Calculated properties

initially bare Mo(110), after adsorbing 21.5 H per nm², 0.84 nm² cell
functional: r²SCAN+rVV10
remark: from a provisional projection
mean ICOHP of the intact Mo–Mo back bonds before modification, for surface Mo bonded to 4 H of the added atoms: -2.27 eV
back-bond strength as mean ICOHP after modification, intact Mo–Mo bonds of surface Mo bonded to 4 added H: -1.84 eV